{"compound": "KEuCu2Te4", "space_group": "P4mm", "method": "r²SCAN+U", "average spin moment per Eu atom including induced moments [μB]": 6.93}
{"compound": "Cd3MnSe4", "space_group": "P-43m", "method": "r²SCAN+rVV10", "average spin moment per Mn atom including induced moments [μB]": 5}
{"compound": "BiCr3(BO3)4", "space_group": "R32", "method": "r²SCAN+U", "average spin moment per Cr atom including induced moments [μB]": 3}
{"compound": "La2FeSi", "space_group": "R3m", "method": "r2SCAN", "average spin moment per Fe atom including induced moments [μB]": 1.72}